* monoclinic ZrO₂(1̄11) hydroxylated to 4.5 bridged OH groups/nm², adsorbed product of the step O-H* + AlMe2Cl → O-AlMeCl* + CH4, surface concentration Γ = 0.75 nm⁻²: r2SCAN on r2SCAN+rVV10 geometries (remark: the product may have lower forms) shift of the vacuum level by the adsorbate (relative to the adsorbate-free surface) 0.40 eV
* amorphous mixed oxide of indium, gallium and zinc in the atomic proportions 3:1:1, Zn atom (neighbours O at 1.93, 2.06, 2.07 and 2.08 Å; nearest metal In at 3.06 Å; 3.12 Å from the defect) at an O vacancy holding one H (charge 0; as H on metal; the missing O was bonded to 2 In and 2 Zn; nearest metals Zn at 1.9 Å, In at 2.3 Å, In at 2.3 Å, Zn at 2.5 Å and Zn at 3.1 Å): r2SCAN (remark: not checked against measurements; a learned potential made the glass; it may ionize in a larger cell; the isotropic part lacks core polarization; this form is never the stable one in HSE06) isotropic ⁶⁷Zn hyperfine coupling 83.6 MHz, principal ⁶⁷Zn hyperfine value (smallest in size) 79.7 MHz, principal ⁶⁷Zn hyperfine value (middle in size) 81.3 MHz, principal ⁶⁷Zn hyperfine value (largest in size) 89.8 MHz
* aqueous cleavage of the Si-O bond of Si(OH)2-O in the ring Si(OH)2O(SiH2O)3 (a cluster model of SiO2) by two HF, 3 additional explicit water molecules, 1 M preassociated etchant, associative pathway: ωB97M-V/SMD//B3LYP-D4 (remark: this method missed its lab check) gas-phase electronic part of the Gibbs energy barrier at 25 °C 29.7 kJ/mol, continuum solvation part of the Gibbs energy barrier at 25 °C -33.3 kJ/mol, zero-point part of the Gibbs energy barrier at 25 °C 0.6 kJ/mol, thermal enthalpy part of the Gibbs energy barrier at 25 °C -1.1 kJ/mol, entropic (-TΔS) part of the Gibbs energy barrier at 25 °C 57.7 kJ/mol
* 4H-carborundum, complex of a sulfur dopant on a carbon site and a silicon-site vacancy, 4H polytype, q = 0, S = 1, C(h) and Si(h) sites, near-Cs: HSE06 net spin on all the C atoms 1.90 electrons, net spin on all the S atoms 0.02 electrons, net spin on all the Si atoms 0.08 electrons
* magnesium monoxide (MgO), complex of a lithium dopant on a magnesium site and a titanium dopant on a magnesium site, charge 0, spin 1/2, about Cs symmetry, nucleus: Li with 6 O at 2.08 to 2.24 Å, part of the defect, 3.0 Å from the atom with the most spin: HSE06 isotropic ⁷Li hyperfine coupling a -0.09 MHz, axial ⁷Li hyperfine coupling b (A∥ = a + 2b) 1.08 MHz, quadrupole coupling eQVzz/h of ⁷Li -0.02 MHz, net spin on the atom (in its Voronoi cell) 0.001 electrons
* H interstitial close to the Si(001)/HfSiO₄ interface, 0.2 Å into the amorphous HfSiO4 from interface 2, the lower (001) face of Si against HfSiO4, bonded to 1 O at charge +1, bonded to 1 Si at charge -1, Fermi level at the VBM of Si, against H2 molecules: HISS (remark: one site in one model; its depth differs with its charge; not checked against measurements) formation energy (charge +1) -0.19 eV
* hydroxylated α-cristobalite SiO₂(101) (single silanols, 4.9 OH/nm²), reaction Al-O-H* + SiCl4 → Al-O-SiCl3* + HCl (next cycle's ligand exchange; following O-H* + AlMe3 → O-AlMe2* + CH4 and then O-AlMe2* + H2O → O-AlMe(OH)* + CH4 and then O-AlMe(OH)* + H2O → O-Al(OH)2* + CH4; the grafted Al is bonded to one O and one OH of the surface), 1.63 nm² supercell: rev-vdW-DF2//r2SCAN+rVV10 (remark: r2SCAN+rVV10 missed its lab check on barriers; a barrierless path may exist; the starting surface has a lower form) activation barrier (from the adsorbed state) 0.28 eV, transition-state energy (relative to the separated reactants) -0.18 eV, reverse barrier (from the adsorbed products) 0.81 eV, overall barrier (largest rise from any state to a later one, desorption included) 0.28 eV
* Pca2₁ Hf₀.₇₅Zr₀.₂₅O₂ with 6.25% Gd on cation sites, compensated by vacancies on 1.56% of O sites, fully relaxed Hf₂₃Zr₇Gd₂O₆₃ supercell, one special quasi-random structure: HSE06 (remark: not checked against measurements; 4f levels left out) computed band gap (counting any defect levels) 5.00 eV
* single layer of SnS-type SnSiSeTe with Si and Se in the upper sublayer and Sn and Te in the lower sublayer, uniform polarization switching, lattice not relaxed along the path: PBEsol (remark: not checked against measurements; the gap closes away from the polar form, so it's sensitive to the k-mesh) switching barrier 247.52 meV per 4-atom cell
* wurtzite Al₀.₆₇Sc₀.₃₃N(0001) film sandwiched between Ti-terminated TiN(111) electrodes under short-circuit conditions, 8 cation planes thick, ordered alloy with zigzag chains of the rarer cation, rock-salt TiN strained to fit the film, abrupt single-domain model, with Hf in place of all the outermost cations at its top interface, polarized toward the top interface: RPBE on r2SCAN+rVV10 geometries (remark: not checked against measurements; the electrode is strained by up to 5.6%) out-of-plane electric field in the film (negative if it opposes the polarization) 2.0 MV/cm
* Ir(111)-(2×2) with 0.25 ML of O in fcc sites, surface O atom (bonded to H and Ir, and to Si of the adsorbate; 1.1 Å above the adsorbate-free surface's top heavy atom) beside reacted SiH2(NMe2)2 (split into C4H12N2Si (on Ir and O), H (on O) and H (on Ir)), surface concentration Γ = 0.98 nm⁻²: r2SCAN+rVV10 (remark: other products may be lower) bond length O-H 0.97 Å, bond length O-Ir 2.34 Å, bond length O-Si (to the adsorbate) 1.70 Å
* cassiterite (tin(IV) oxide), tungsten dopant on a tin site, charge +1, spin 1/2, about D2h symmetry, nucleus: Sn with 6 O at 2.05 to 2.10 Å, 3.22 Å from the atom with the most spin, mean of 2 alike: r2SCAN on HSE06 geometries (remark: sensitive to the k-mesh; the isotropic part lacks core polarization) isotropic ¹¹⁹Sn hyperfine coupling a -1611 MHz, axial ¹¹⁹Sn hyperfine coupling b (A∥ = a + 2b) -16.6 MHz
* amorphous Ga-Zn oxide (Ga:Zn = 2:1), O atom (bonded to 2 Ga and 1 Zn; 2.48 Å from the defect) at an O vacancy holding two H (charge +2; as one H on metal and a hydroxyl; the missing O was bonded to 2 Ga and 1 Zn; nearest metals Ga at 1.7 Å, Zn at 2.0 Å, Ga at 2.5 Å, Zn at 2.9 Å and Ga at 3.1 Å): r2SCAN (remark: such values missed their lab check; a learned potential made the glass; includes a lasting rearrangement of the glass) quadrupole coupling C_Q of ¹⁷O 5.54 MHz, field-gradient asymmetry η 0.15
* NH₃⁺ + Cr(CO)₄ + 2e⁻ fragmentation channel of gas-phase Cr(CO)₄(NH₃) under electron impact: ωB97M-V//ωB97X-D3(BJ) (remark: not checked against measurements) thermochemical threshold energy at 0 K 11.39 eV
* V_O with NH added, near the amorphous HfO₂/amorphous SiO₂ interface, at a depth of 0.3 Å in amorphous HfO₂ from interface 1: r2SCAN (remark: one site in one model; a metastable level in HSE06; the glass itself may hold the carrier; the same calculation in HSE06 missed its lab check) transition level above valence band of amorphous HfO2 (+2/+1) 0.19 eV, transition level above valence band of amorphous HfO2 (+1/0) 0.29 eV
* fivefold site on the (011̄2) surface of GaF₃, reaction Ga(SCH3)2* + F* → Ga vacancy + GaF(SCH3)2(g) at a top Ga atom (originally bonded to 5 F), 2.01 nm² surface cell: RPBE//r2SCAN+rVV10 (remark: not checked against measurements; a state may be metastable) desorption energy of the etch product 1.37 eV
* monoclinic tetraboron carbide (B₄C) [Cm, #8], tellurium dopant on a carbon site, 2a site, 6-fold coordinated by B, average neighbour distance 1.74 Å, at the chemical potentials giving the lowest formation energy, μ_Te = 0 eV and μ_C = -0.55 eV referenced to the elements: r2SCAN with HSE06 band edges (remark: not converged with the cell's size; not checked against measurements) formation energy with Fermi level at valence band top (charge +1) 6.20 eV, formation energy with Fermi level at valence band top (charge 0) 8.35 eV, formation energy with Fermi level at valence band top (charge -1) 11.40 eV, formation energy with Fermi level at valence band top (charge -2) 14.04 eV, formation energy with Fermi level at valence band top (charge -3) 18.22 eV
* o-hafnium(IV) oxide [Pca2₁, #29], complex of an yttrium dopant on a hafnium site and an oxygen-site vacancy, energetically preferred configuration in each charge state: DD-r2SCAN (remark: its two charges lie on unlike sites or axes; not checked against measurements) transition level above valence band (0/-1) 4.93 eV, pressure coefficient of the transition level's height above the valence band (0/-1) 5 meV/GPa, pressure coefficient of the transition level's depth below the conduction band (0/-1) 6 meV/GPa
* V_O–2H complex near the Al₂O₃/Ga-terminated GaAs(001) interface, 0.1 Å into the amorphous Al2O3 from interface 1, the upper cation-terminated (001) face of GaAs against Al2O3: r2SCAN (remark: one site in one model; includes a wider rearrangement of the stack; a lower structure may be missing; not checked against measurements) passivation reaction energy (negative if exothermic) exchanging atoms with H2 molecules (Fermi level at mid-gap of GaAs) 0.82 eV
* amorphous indium zinc oxide with an atomic In:Zn ratio of 1:1, O atom (bonded to 1 In and 2 Zn; 2.89 Å from the defect) at an O vacancy (charge +2; the missing O was bonded to 4 In; nearest metals In at 2.6 Å, In at 2.7 Å, In at 2.7 Å, In at 2.8 Å and Zn at 3.4 Å): LAK on r2SCAN geometries (remark: such values missed their lab check; a learned potential made the glass; includes a lasting rearrangement of the glass) quadrupole coupling C_Q of ¹⁷O 4.32 MHz
* perovskite-type BaZrO₃ in which lanthanum replaces 1 of the barium atoms and nitrogen replaces 1 of the oxygen atoms in 8 formula units, minimum-energy configuration among those sampled, fully optimized, P1 symmetry, a ≤ b ≤ c in pseudocubic notation: PBEsol (remark: the same calculation in r2SCAN+rVV10 missed its lab check; functionals disagree on whether it's polar; the cell is polar, so this may be a frozen ferroelectric's response) soft-mode frequency along a 38 cm-1, soft-mode frequency along b 38 cm-1, soft-mode frequency along c 198 cm-1, soft-mode share of the ionic permittivity along a 0.16, soft-mode share of the ionic permittivity along b 0.23, soft-mode share of the ionic permittivity along c 0.19
* gaseous BMe2(CH2tBu), name: dimethyl(neopentyl)borane: CCSD(T)//ωB97X-D3(BJ) vertical ionization energy 10.19 eV, adiabatic ionization energy 9.18 eV
* cubic molybdenum (Mo) [Im3̄m, #229], cleavage fracture on a (100) plane decorated with Pd_Mo substitutional defects, Γ_Pd = 2.52 nm⁻² (1 per 4 primitive 2D cells), cell charge q = 0, cleaved between atomic planes spaced by 1.58 Å: r2SCAN+rVV10 on r2SCAN geometries (remark: not checked against measurements; r2SCAN probably overstates the clean faces' magnetism) change in the rigid work of separation per Pd atom (from the pure crystal's) -2.50 eV, peak traction (in rigid separation, estimated at r2SCAN's peak opening) 39.1 GPa, relative change in the peak traction (from the pure crystal's, estimated at r2SCAN's peak opening) -12.4 %
* zinc-blende Si₀.₅Ge₀.₅, silver dopant on a silicon site, an ordered alloy, charge +1, spin 1, about Cs symmetry, nucleus: Si with 4 Ge at 2.38 to 2.40 Å, 6.21 Å from the atom with the most spin, mean of 2 alike: HSE06 (remark: the isotropic part lacks core polarization) isotropic ²⁹Si hyperfine coupling a -2.17 MHz, axial ²⁹Si hyperfine coupling b (A∥ = a + 2b) -2.07 MHz
* the reaction Co(tmeda)Cl2* → CoCl2* + tmeda* on Si-terminated CoSi2(111) precovered with 2.7 N(CH3)2 per nm², 1.49 nm² cell, tmeda: tetramethylethylenediamine: r2SCAN+rVV10//rev-vdW-DF2 (remark: the same calculation in rev-vdW-DF2 missed its lab check on clean surfaces' barriers; DFT didn't follow the whole path; further bonds break past the saddle) energy of the transition state relative to the gas-phase reactant -0.21 eV
* indium monophosphide (InP), gallium dopant on a phosphorus site, charge 0, spin 1, about C3v symmetry, nucleus: In with 1 Ga at 2.54 Å and 3 P at 2.57 Å, 2.54 Å from the atom with the most spin: HSE06 (remark: the ground state is unsure) net spin on the atom (in its Voronoi cell) 0.000 electrons, net s spin on the atom (in its PAW sphere) -0.010 electrons, net p spin on the atom (in its PAW sphere) -0.012 electrons, net d spin on the atom (in its PAW sphere) 0.012 electrons
* P diffusion along the Cu(111)/β-Si₃N₄(0001) coincidence interface, 9:1 surface unit cells, twist angle 0°, in-plane strain in Si₃N₄ of -0.3% and -0.3%: RPBE (remark: the same calculation in r2SCAN missed its lab check; an idealized interface; may depend on the cell's width) activation energy in the easiest direction minus the bulk's -0.07 eV, activation energy in the easiest direction minus the bulk's, plus the segregation energy -0.50 eV
* Zn2SnO4 [P4122], Sc on Sn's site: r2SCAN distance from the Sc atom to its nearest neighbour, O (charge +1) 2.04 Å, displacement of the Sc atom from the lattice site (charge +1) 0.27 Å, distance from the Sc atom to its nearest neighbour, O (charge 0) 2.03 Å, displacement of the Sc atom from the lattice site (charge 0) 0.04 Å, distance from the Sc atom to its nearest neighbour, O (charge -1) 2.05 Å, displacement of the Sc atom from the lattice site (charge -1) 0.05 Å
* hydrogen interstitial defect in a-Sn-Zn-O, Sn/Zn = 1/1, 155-atom cell, configuration 6: r2SCAN + transition-state theory (remark: a learned potential made the glass; the activation energy is too high, to judge by measurements on In-Ga-Zn oxides) activation energy of the defect's diffusivity (charge +1, 100 to 400 °C) 1.11 eV, log10 of the diffusivity's Arrhenius prefactor in cm²/s (charge +1, 100 to 400 °C) -1.3
* InAlP2 (P-4m2) with C on 3.12% of the P sites (6.8×10²⁰ cm⁻³), ordered alloy, periodic array of neutral dopants, at the undoped r2SCAN lattice, no spin-orbit coupling: r2SCAN (remark: not checked against measurements) Fermi level below the valence band edge (undoped host with as many holes in rigid bands) 0.213 eV, density of states at the Fermi level (undoped host with as many holes in rigid bands) 6.8e+21 per eV per cm³
* gallium mononitride (GaN), complex of an arsenic dopant on a nitrogen site and an iron dopant on a gallium site, charge 0, spin 5/2, about C3v symmetry, nucleus: Ga with 4 N at 1.96 to 1.97 Å, 5.62 Å from the atom with the most spin: r2SCAN on HSE06 geometries quadrupole coupling eQVzz/h of ⁶⁹Ga 5.75 MHz, net spin on the atom (in its Voronoi cell) 0.004 electrons
* H₂O adsorbate on Rh(111) with a preadsorbed Me-amd density of 2.5 nm⁻², 1.57 nm² cell, Me-amd: N,N'-dimethylacetamidinate: rev-vdW-DF2 (remark: this method missed its lab check on clean surfaces) adsorption energy (negative if bound) -0.57 eV